[r2SCAN meta-GGA] TiAgAl₂ intermetallic (I-4m2), (100) slab, 3.9 Å film: density of states N(E) averaged over approximately E_F ± 0.2 eV = 1.270 states/eV per atom
[vdW-DF3-opt1] (111)-oriented dinickel silicide surface (Fm-3m), 6.1 Å film: density of states N(E) averaged over approximately E_F ± 0.2 eV = 0.313 states/eV per atom
[DFT (PBEsol)] yttrium zirconium germanide (YZrGe) (I4/mmm), (100) slab, 8.2 Å film: density of states N(E) averaged over approximately E_F ± 0.2 eV = 1.238 states/eV per atom
[r2SCAN+D3(BJ)] Ti₂SiAsTe₂ (P-4m2), atomically thin sheet, 3 layers: density of states N(E) averaged over approximately E_F ± 0.2 eV = 0.327 states/eV per atom
[MVS] rhodium zinc antimonide (RhZnSb) (F-43m): density of states N(E) averaged over approximately E_F ± 0.2 eV = 0.481 states/eV per atom, average Fermi velocity = 8.701 10⁵ m/s
[HSE06 hybrid DFT] gold germanide (Au₃Ge₂) (P-1), (010) slab, 15.8 Å film (remark: doubtful): density of states N(E) averaged over approximately E_F ± 0.2 eV = 0.328 states/eV per atom
[WC] Mg3Y3CuGe2 (P-62m), (10-10) surface, 6.2 Å film (remark: doubtful): density of states N(E) averaged over approximately E_F ± 0.2 eV = 0.593 states/eV per atom
[rVV10] (100)-oriented Cu₂GeSeTe₂ surface (Imm2), 8.5 Å film (remark: doubtful): density of states N(E) averaged over approximately E_F ± 0.2 eV = 0.347 states/eV per atom
[vdW-DF3-opt2] zirconium titanium niobium nitride (Zr₂TiNbN₄) (P4mm), (110) slab, 8.9 Å film: density of states N(E) averaged over approximately E_F ± 0.2 eV = 0.404 states/eV per atom
[DFT-LDA] nickel silicide (Ni₃Si₄) (C2/m), (001) slab, 17.9 Å film: density of states N(E) averaged over approximately E_F ± 0.2 eV = 0.314 states/eV per atom
[DFT-LDA] hafnium vanadium germanide (HfVGe) (P4/nmm), (001) slab, 7.2 Å film: density of states N(E) averaged over approximately E_F ± 0.2 eV = 1.407 states/eV per atom
[r2SCAN meta-GGA] Mn2CoZn (P4mm), (110) surface, 8.0 Å film: density of states N(E) averaged over approximately E_F ± 0.2 eV = 0.776 states/eV per atom, spin polarisation near the Fermi level = 3.90 %, maximum spin magnetic moment on a single atom = 3.771 μ_B
[r2SCAN meta-GGA] Pd₄Ag₃ intermetallic, film, in (101) orientation,, about 8 Å thick ({771} on the underlying cubic axes), with Mg for the outermost Ag: density of states N(E) averaged over approximately E_F ± 0.2 eV = 0.702 states/eV per atom
[DFT (PBEsol)] Mg₆Rh₂Pd intermetallic (P-3m1), (0001) slab, 16.9 Å film: density of states N(E) averaged over approximately E_F ± 0.2 eV = 0.326 states/eV per atom
[DFT-LDA] indium telluride (In₃Te) (Pnma), (001) slab, 16.1 Å film (remark: doubtful): density of states N(E) averaged over approximately E_F ± 0.2 eV = 0.361 states/eV per atom
[HSE06 hybrid DFT] tantalum vanadium carbide (Ta₂VC₂), film, in (11-20) orientation,, about 9 Å thick (on the ordered crystal's own axes), with Nb for the outermost Ta: density of states N(E) averaged over approximately E_F ± 0.2 eV = 0.299 states/eV per atom, spin polarisation near the Fermi level = 2.16 %, maximum spin magnetic moment on a single atom = 0.714 μ_B
[r2SCAN+SOC] (001)-oriented CrB-type strontium monogermanide surface, 10.3 Å film: density of states N(E) averaged over approximately E_F ± 0.2 eV = 0.328 states/eV per atom
[TASK] ScPdGa (P-62m), (10-10) surface, 18.9 Å film: density of states N(E) averaged over approximately E_F ± 0.2 eV = 0.531 states/eV per atom
[HSE06 hybrid DFT] GeSbTe₃ (R3m), atomically thin sheet, 1 layer (remark: doubtful): density of states N(E) averaged over approximately E_F ± 0.2 eV = 0.358 states/eV per atom
[r2SCAN meta-GGA] In₃SnBi intermetallic (C2/m), (100) slab, 11.4 Å film: density of states N(E) averaged over approximately E_F ± 0.2 eV = 0.389 states/eV per atom
[r2SCAN+rVV10] TiPdNiGa (F-43m), (110) surface, 8.5 Å film: density of states N(E) averaged over approximately E_F ± 0.2 eV = 0.675 states/eV per atom
[HISS] Co2AuCuSn4 (P-3m1): density of states N(E) averaged over approximately E_F ± 0.2 eV = 0.401 states/eV per atom
[r2SCAN meta-GGA] Co₃Pd₃Ni intermetallic (R3m), (11-20) slab, 3.9 Å film: density of states N(E) averaged over approximately E_F ± 0.2 eV = 0.733 states/eV per atom, spin polarisation near the Fermi level = -65.42 %, maximum spin magnetic moment on a single atom = 2.207 μ_B
[r2SCAN meta-GGA] niobium aluminum boride (Nb₄AlB) (P4/mcc), (101) slab, 5.8 Å film: density of states N(E) averaged over approximately E_F ± 0.2 eV = 0.844 states/eV per atom